Hf2Ta3, (001)-oriented film, about 9 Å thick ({433} on the underlying cubic axes), with Zr for the outermost Hf; WC; density of states N(E) averaged over approximately EF ± 0.2 eV: 1.192 states/eV per atom
EuOBr (P4/nmm); v2-sregTM; density of states N(E) averaged over approximately EF ± 0.2 eV: 1.083 states/eV per atom; spin polarisation in the vicinity of the Fermi level: 99.99 %; largest single-site spin moment (m_max): 5.975 μ_B
Sc3Pt2(10-10) surface (P-3m1), 3.9 Å film; GGA-PBEsol; density of states N(E) averaged over approximately EF ± 0.2 eV: 1.247 states/eV per atom
Au8InSn2(0 0 1) surface (C2/m), 12.9 Å film; r²SCAN; density of states N(E) averaged over approximately EF ± 0.2 eV: 0.280 states/eV per atom
TiWN(1 1 0) surface (I4_1md), 4.5 Å film; HSE; density of states N(E) averaged over approximately EF ± 0.2 eV: 0.567 states/eV per atom
Bi2InSbTe6 (Imm2); GGA-PBEsol; density of states N(E) averaged over approximately EF ± 0.2 eV: 0.554 states/eV per atom
AuAg4, (10-11)-oriented film, about 10 Å thick ({733} on the underlying cubic axes), with In for the outermost Ag; GGA-PBEsol; density of states N(E) averaged over approximately EF ± 0.2 eV: 0.331 states/eV per atom
Cs2UBr6 (Fm-3m); GGA-PBEsol (remark: doubtful); density of states N(E) averaged over approximately EF ± 0.2 eV: 1.115 states/eV per atom; spin polarisation in the vicinity of the Fermi level: 100 %